DFT results

crystal; case; functional; remark; transition level above valence band of amorphous Al2O3 (+2/0) [eV]
an O vacancy with added 2 H near the interface of amorphous Al2O3 on amorphous SiO2; 1.7 Å into the amorphous SiO2 from interface 1; DFT (r2SCAN); "one site in one model; the same calculation in HSE06 missed its lab check"; 2.79